Calculated properties

- the reaction MoO2Cl2(g) + 3 CH3OH(g) → Mo(s) + 3 HCHO(g) + 2 HCl(g) + 2 H2O(g): optB88-vdW//rev-vdW-DF2 (remark: this method missed its lab check, putting depositions too far uphill) electronic energy change of the reaction, ΔE 4.18 eV, Gibbs free energy change at 200 °C for gaseous reactants and products each at 1 bar 1.83 eV, Gibbs free energy change at 300 °C for gaseous reactants and products each at 1 bar 1.43 eV, Gibbs free energy change at 400 °C for gaseous reactants and products each at 1 bar 1.03 eV
- reaction Rh(CH2CHCHCH2)Cp(g) + 9/2 N2H4(g) → Rh(s) + 9 HCN(g) + 10 H2(g): r2SCAN+rVV10//rev-vdW-DF2 (remark: this method missed its lab check, putting depositions too far uphill) electronic energy change of the reaction, ΔE 10.93 eV, Gibbs free energy change at 200 °C for gaseous reactants and products each at 1 bar -0.85 eV, Gibbs free energy change at 300 °C for gaseous reactants and products each at 1 bar -2.74 eV, Gibbs free energy change at 400 °C for gaseous reactants and products each at 1 bar -4.65 eV
- the reaction 1/2 [Cu(iPr-amd)]2(g) + 3 AlH3(N(CH3)3)(g) → CuAl2(s) + AlH2(iPr-amd)(g) + 3 N(CH3)3(g) + 7/2 H2(g), iPr-amd: N,N'-diisopropylacetamidinate: RPBE//rev-vdW-DF2 (remark: this method missed its lab check, putting depositions too far uphill) electronic energy change of the reaction, ΔE -2.24 eV, Gibbs free energy change at 200 °C for gaseous reactants and products each at 1 bar -4.90 eV, Gibbs free energy change at 300 °C for gaseous reactants and products each at 1 bar -5.42 eV, Gibbs free energy change at 400 °C for gaseous reactants and products each at 1 bar -5.93 eV
- reaction 4 CoAl(s) + CoH(PF3)4(g) → 4 AlF3(s) + Co2P(s) + 3 CoP(s) + 1/2 H2(g): r2SCAN+rVV10//rev-vdW-DF2 (remark: this method missed its lab check, putting depositions too far uphill) electronic energy change of the reaction, ΔE -21.14 eV, Gibbs free energy change at 200 °C for gaseous reactants and products each at 1 bar -19.89 eV, Gibbs free energy change at 300 °C for gaseous reactants and products each at 1 bar -19.63 eV, Gibbs free energy change at 400 °C for gaseous reactants and products each at 1 bar -19.37 eV
- reaction Al(CH3CH(CH2)CH3)3(g) + Ni(EtCp)2(g) → NiAl(s) + 2 cyclo[C(CHCH3)CHCHCHCH](g) + 3 CH3C(CH2)CH3(g) + 5/2 H2(g): r2SCAN+rVV10//rev-vdW-DF2 (remark: this method missed its lab check, putting depositions too far uphill) electronic energy change of the reaction, ΔE 3.06 eV, Gibbs free energy change at 200 °C for gaseous reactants and products each at 1 bar -1.50 eV, Gibbs free energy change at 300 °C for gaseous reactants and products each at 1 bar -2.30 eV, Gibbs free energy change at 400 °C for gaseous reactants and products each at 1 bar -3.11 eV
- reaction 4 CoAl(s) + Co(Me-amd)2(g) → 4 AlN(s) + 5 Co(s) + 7/2 C(s) + 9/2 CH4(g), Me-amd: N,N'-dimethylacetamidinate: optB88-vdW//rev-vdW-DF2 (remark: this method missed its lab check, putting depositions too far uphill) electronic energy change of the reaction, ΔE -12.29 eV, Gibbs free energy change at 200 °C for gaseous reactants and products each at 1 bar -14.07 eV, Gibbs free energy change at 300 °C for gaseous reactants and products each at 1 bar -14.35 eV, Gibbs free energy change at 400 °C for gaseous reactants and products each at 1 bar -14.63 eV
- reaction RhH(PF3)4(g) + SiH3N(CH3)2(g) → RhSi(s) + 4 PF3(g) + CH3NCH2(g) + 5/2 H2(g): RPBE//rev-vdW-DF2 (remark: this method missed its lab check, putting depositions too far uphill) electronic energy change of the reaction, ΔE 1.15 eV, Gibbs free energy change at 200 °C for gaseous reactants and products each at 1 bar -3.03 eV, Gibbs free energy change at 300 °C for gaseous reactants and products each at 1 bar -3.79 eV, Gibbs free energy change at 400 °C for gaseous reactants and products each at 1 bar -4.55 eV
- the reaction Ni(CH2CHCH2)Cp(g) + 2 SiH3N(CH3)2(g) → NiSi2(s) + 2 CH3NCH2(g) + 4 C2H2(g) + 5 H2(g): RPBE//rev-vdW-DF2 (remark: this method missed its lab check, putting depositions too far uphill) electronic energy change of the reaction, ΔE 8.93 eV, Gibbs free energy change at 200 °C for gaseous reactants and products each at 1 bar 2.70 eV, Gibbs free energy change at 300 °C for gaseous reactants and products each at 1 bar 1.61 eV, Gibbs free energy change at 400 °C for gaseous reactants and products each at 1 bar 0.50 eV
- reaction 2 Ru(CO)5(g) + 3 SiH4(g) → Ru2Si3(s) + 10 CO(g) + 6 H2(g): r2SCAN+rVV10//rev-vdW-DF2 (remark: this method missed its lab check, putting depositions too far uphill) electronic energy change of the reaction, ΔE 3.58 eV, Gibbs free energy change at 200 °C for gaseous reactants and products each at 1 bar -3.79 eV, Gibbs free energy change at 300 °C for gaseous reactants and products each at 1 bar -5.18 eV, Gibbs free energy change at 400 °C for gaseous reactants and products each at 1 bar -6.57 eV
- reaction NiCp2(g) + SiH4(g) → NiSi(s) + 2 CpH(g) + H2(g): optB88-vdW//rev-vdW-DF2 (remark: this method missed its lab check, putting depositions too far uphill) electronic energy change of the reaction, ΔE -1.95 eV, Gibbs free energy change at 200 °C for gaseous reactants and products each at 1 bar -2.45 eV, Gibbs free energy change at 300 °C for gaseous reactants and products each at 1 bar -2.57 eV, Gibbs free energy change at 400 °C for gaseous reactants and products each at 1 bar -2.69 eV
- reaction Mo(N(CH3)2)4(g) + 8 SiHCl3(g) → MoSi2(s) + 6 SiCl4(g) + 4 CH3NCH2(g) + 6 H2(g): r2SCAN+rVV10//rev-vdW-DF2 (remark: this method missed its lab check, putting depositions too far uphill) electronic energy change of the reaction, ΔE 2.24 eV, Gibbs free energy change at 200 °C for gaseous reactants and products each at 1 bar -2.47 eV, Gibbs free energy change at 300 °C for gaseous reactants and products each at 1 bar -3.27 eV, Gibbs free energy change at 400 °C for gaseous reactants and products each at 1 bar -4.09 eV
- the reaction Ru(CH3)Cp(CO)2(g) + 14 H2O(g) → Ru(s) + 8 CO2(g) + 18 H2(g): RPBE//rev-vdW-DF2 (remark: this method missed its lab check, putting depositions too far uphill) electronic energy change of the reaction, ΔE 4.91 eV, Gibbs free energy change at 200 °C for gaseous reactants and products each at 1 bar -3.59 eV, Gibbs free energy change at 300 °C for gaseous reactants and products each at 1 bar -4.72 eV, Gibbs free energy change at 400 °C for gaseous reactants and products each at 1 bar -5.88 eV
- the reaction 6 Al(CH3CH(CH2)CH3)3(g) + Ti(N(CH3)2)2Cl2(g) → TiAl2(s) + 2 Al(CH3CH(CH2)CH3)2(N(CH3)2)(g) + 2 Al(CH3CH(CH2)CH3)2Cl(g) + 5 CH3CH(CH3)CH3(g) + 5 CH3C(CH2)CH3(g): optB88-vdW//rev-vdW-DF2 (remark: this method missed its lab check, putting depositions too far uphill) electronic energy change of the reaction, ΔE -0.22 eV, Gibbs free energy change at 200 °C for gaseous reactants and products each at 1 bar -5.42 eV, Gibbs free energy change at 300 °C for gaseous reactants and products each at 1 bar -6.45 eV, Gibbs free energy change at 400 °C for gaseous reactants and products each at 1 bar -7.45 eV
- reaction 10/3 NbSi2(s) + NbCp(CO)4(g) → 2 SiO2(s) + 13/3 NbC(s) + 14/3 SiC(s) + 5/2 H2(g): r2SCAN+rVV10//rev-vdW-DF2 (remark: this method missed its lab check, putting depositions too far uphill) electronic energy change of the reaction, ΔE -15.83 eV, Gibbs free energy change at 200 °C for gaseous reactants and products each at 1 bar -16.14 eV, Gibbs free energy change at 300 °C for gaseous reactants and products each at 1 bar -16.07 eV, Gibbs free energy change at 400 °C for gaseous reactants and products each at 1 bar -16.01 eV
- reaction 3/2 RhSi(s) + SiH2I2(g) → 1/2 Rh3Si4(s) + 1/2 SiI4(g) + H2(g): rev-vdW-DF2 (remark: not checked against measurements) electronic energy change of the reaction, ΔE -0.13 eV, Gibbs free energy change at 200 °C for gaseous reactants and products each at 1 bar -0.30 eV, Gibbs free energy change at 300 °C for gaseous reactants and products each at 1 bar -0.33 eV, Gibbs free energy change at 400 °C for gaseous reactants and products each at 1 bar -0.36 eV
- the reaction Sc(N(CH3)2)3(g) + 3 Al(CH3)3(g) → Al3Sc(s) + 3 CH3NCH2(g) + 3 C2H6(g) + 3 CH4(g): rev-vdW-DF2 (remark: this method missed its lab check, putting depositions too far uphill) electronic energy change of the reaction, ΔE -1.26 eV, Gibbs free energy change at 200 °C for gaseous reactants and products each at 1 bar -3.42 eV, Gibbs free energy change at 300 °C for gaseous reactants and products each at 1 bar -3.87 eV, Gibbs free energy change at 400 °C for gaseous reactants and products each at 1 bar -4.31 eV
- the reaction WOF4(g) + 5/2 Si2H6(g) → WSi2(s) + 2 SiF2(g) + SiO(g) + 15/2 H2(g): optB88-vdW//rev-vdW-DF2 (remark: this method missed its lab check, putting depositions too far uphill) electronic energy change of the reaction, ΔE 0.09 eV, Gibbs free energy change at 200 °C for gaseous reactants and products each at 1 bar -4.18 eV, Gibbs free energy change at 300 °C for gaseous reactants and products each at 1 bar -4.98 eV, Gibbs free energy change at 400 °C for gaseous reactants and products each at 1 bar -5.79 eV
- reaction 2 Ni(Me-amd)2(g) + SiH2Cl2(g) → Ni2Si(s) + 3 HMe-amd(g) + CH3NCCH2(g) + HCN(g) + 2 HCl(g), HMe-amd: N,N'-dimethylacetamidine, Me-amd: N,N'-dimethylacetamidinate: optB88-vdW//rev-vdW-DF2 (remark: this method missed its lab check, putting depositions too far uphill) electronic energy change of the reaction, ΔE 1.23 eV, Gibbs free energy change at 200 °C for gaseous reactants and products each at 1 bar -1.81 eV, Gibbs free energy change at 300 °C for gaseous reactants and products each at 1 bar -2.41 eV, Gibbs free energy change at 400 °C for gaseous reactants and products each at 1 bar -3.00 eV
- reaction Co(EtCp)2(g) + 2 SiH3N(CH3)2(g) → CoSi2(s) + 2 cyclo[C(CHCH3)CHCHCHCH](g) + 2 HN(CH3)2(g) + 3 H2(g): r2SCAN+rVV10//rev-vdW-DF2 (remark: this method missed its lab check, putting depositions too far uphill) electronic energy change of the reaction, ΔE 1.27 eV, Gibbs free energy change at 200 °C for gaseous reactants and products each at 1 bar -1.43 eV, Gibbs free energy change at 300 °C for gaseous reactants and products each at 1 bar -1.94 eV, Gibbs free energy change at 400 °C for gaseous reactants and products each at 1 bar -2.45 eV
- IrH(PF3)4(g) + 1/6 CH3CH(CH3)OH(g) = Ir(s) + 4 PF3(g) + 1/2 CH4(g) + 1/6 H2O(g): r2SCAN+rVV10//rev-vdW-DF2 (remark: this method missed its lab check, putting depositions too far uphill) electronic energy change of the reaction, ΔE 2.65 eV, Gibbs free energy change at 200 °C for gaseous reactants and products each at 1 bar -0.21 eV, Gibbs free energy change at 300 °C for gaseous reactants and products each at 1 bar -0.76 eV, Gibbs free energy change at 400 °C for gaseous reactants and products each at 1 bar -1.29 eV
- reaction Pt(CH2CHCH2)2(g) + 2 SiH3Cl(g) → PtSi(s) + 2 CH3CHCH2(g) + SiCl2(g) + 2 H2(g): optB88-vdW//rev-vdW-DF2 (remark: this method missed its lab check, putting depositions too far uphill) electronic energy change of the reaction, ΔE -2.00 eV, Gibbs free energy change at 200 °C for gaseous reactants and products each at 1 bar -3.36 eV, Gibbs free energy change at 300 °C for gaseous reactants and products each at 1 bar -3.65 eV, Gibbs free energy change at 400 °C for gaseous reactants and products each at 1 bar -3.93 eV
- reaction 1/2 [CoCl2]2(g) + 3 Si2Cl6(g) → CoSi(s) + 5 SiCl4(g): r2SCAN+rVV10//rev-vdW-DF2 (remark: this method missed its lab check, putting depositions too far uphill) electronic energy change of the reaction, ΔE -3.26 eV, Gibbs free energy change at 200 °C for gaseous reactants and products each at 1 bar -3.82 eV, Gibbs free energy change at 300 °C for gaseous reactants and products each at 1 bar -3.91 eV, Gibbs free energy change at 400 °C for gaseous reactants and products each at 1 bar -4.00 eV
- the reaction Ru(acac)2(CO)2(g) + 8/3 SiH2I2(g) → RuSi(s) + SiI4(g) + 2 CH3CHO(g) + 4/3 CH3CCH(g) + 2/3 SiI2(g) + 4 CO(g) + 3 H2(g), acac: acetylacetonate: optB88-vdW//rev-vdW-DF2 (remark: this method missed its lab check, putting depositions too far uphill) electronic energy change of the reaction, ΔE 7.75 eV, Gibbs free energy change at 200 °C for gaseous reactants and products each at 1 bar 1.09 eV, Gibbs free energy change at 300 °C for gaseous reactants and products each at 1 bar -0.14 eV, Gibbs free energy change at 400 °C for gaseous reactants and products each at 1 bar -1.36 eV
- reaction 2 IrSi(s) + Si2Cl6(g) → 1/2 Ir4Si5(s) + 3/2 SiCl4(g): optB88-vdW//rev-vdW-DF2 (remark: not checked against measurements) electronic energy change of the reaction, ΔE -0.28 eV, Gibbs free energy change at 200 °C for gaseous reactants and products each at 1 bar -0.49 eV, Gibbs free energy change at 300 °C for gaseous reactants and products each at 1 bar -0.53 eV, Gibbs free energy change at 400 °C for gaseous reactants and products each at 1 bar -0.57 eV
- reaction 2 Rh(CH2CHCH2)(CO)2(g) + 9 AlH(CH3)2(g) → Rh2Al9(s) + 3 C2H2(g) + 4 CO(g) + 2 H2(g) + 9 CH3(g) + 9 CH4(g): r2SCAN+rVV10//rev-vdW-DF2 (remark: this method missed its lab check, putting depositions too far uphill) electronic energy change of the reaction, ΔE 7.70 eV, Gibbs free energy change at 200 °C for gaseous reactants and products each at 1 bar -1.12 eV, Gibbs free energy change at 300 °C for gaseous reactants and products each at 1 bar -2.84 eV, Gibbs free energy change at 400 °C for gaseous reactants and products each at 1 bar -4.51 eV
- reaction Nb(N(CH3)2)5(g) + 2 SiH3N(CH3)2(g) → NbSi2(s) + 7 CH3NCH2(g) + 13/2 H2(g): rev-vdW-DF2 (remark: this method missed its lab check, putting depositions too far uphill) electronic energy change of the reaction, ΔE 7.50 eV, Gibbs free energy change at 200 °C for gaseous reactants and products each at 1 bar -0.82 eV, Gibbs free energy change at 300 °C for gaseous reactants and products each at 1 bar -2.28 eV, Gibbs free energy change at 400 °C for gaseous reactants and products each at 1 bar -3.74 eV